DFT results

r2SCAN gives an O atom (bonded to 2 Ga and 1 Zn; 1.92 Å from the defect) at interstitial H (charge +1; as a hydroxyl; nearest metals Ga at 2.4 Å, Ga at 2.4 Å, Ga at 2.8 Å, Zn at 2.9 Å and Ga at 3.0 Å) in amorphous oxide of Ga and Zn in the atomic ratio 5:1 (remark: not checked against measurements; a learned potential made the glass; without the cell's charged background, about 0.2 eV higher per unit of positive charge; with the core hole its sign may differ) an initial-state contribution to the O 1s binding energy shift from the average over O atoms in the defect-free film of 0.33 eV and an initial-state O 1s core-level shift (CLS) from the same atom's binding energy in the pristine structure of 0.38 eV. r2SCAN gives an O atom (bonded to 1 In, 1 Ga and 2 Zn; 2.68 Å from the defect) at an O vacancy holding one H (charge -1; as H on metal; the missing O was bonded to 3 Ga; nearest metals Ga at 1.7 Å, Ga at 2.0 Å, Ga at 2.2 Å, Ga at 3.0 Å and Zn at 3.3 Å) in InGaZnO4 (amorphous, quench rate = 3 K/ps) (remark: not checked against measurements; a learned potential made the glass; metals trap two of the electrons, and in HSE06 such forms are almost never as stable as charge +1; without the cell's charged background, about 0.2 eV higher per unit of positive charge; with the core hole its sign may differ) an initial-state contribution to the O 1s binding energy shift from the average over O atoms in the defect-free film of 0.17 eV and an initial-state O 1s core-level shift (CLS) from the same atom's binding energy in the pristine structure of 0.01 eV. r2SCAN gives an O atom (bonded to 2 Ga and 1 Zn; 2.10 Å from the defect) at an O vacancy holding two H (charge +2; as one H on metal and a hydroxyl; the missing O was bonded to 2 Ga and 1 Zn; nearest metals Ga at 1.7 Å, Zn at 2.0 Å, Ga at 2.5 Å, Zn at 2.9 Å and Ga at 3.1 Å) in amorphous oxide of Ga and Zn in the atomic ratio 2:1 (remark: not checked against measurements; a learned potential made the glass; includes a lasting rearrangement of the glass; without the cell's charged background, about 0.2 eV higher per unit of positive charge; with the core hole its sign may differ) an initial-state contribution to the O 1s binding energy shift from the average over O atoms in the defect-free film of 0.22 eV and an initial-state O 1s core-level shift (CLS) from the same atom's binding energy in the pristine structure of 0.32 eV. r2SCAN predicts that an O atom (bonded to 1 In and 2 Ga; 3.97 Å from the defect) at an O vacancy holding two H (charge +2; as one H on metal and a hydroxyl; the missing O was bonded to 1 In and 2 Ga; nearest metals Ga at 1.9 Å, In at 1.9 Å, Ga at 3.1 Å, Ga at 3.2 Å and Ga at 3.6 Å) in amorphous In-Ga-Zn-O (In:Ga:Zn = 2:3:1) (remark: not checked against measurements; a learned potential made the glass; includes a lasting rearrangement of the glass; without the cell's charged background, about 0.2 eV higher per unit of positive charge; with the core hole its sign may differ) has an initial-state contribution to the O 1s binding energy shift from the average over O atoms in the defect-free film of -0.20 eV and an initial-state O 1s core-level shift (CLS) from the same atom's binding energy in the pristine structure of -0.42 eV.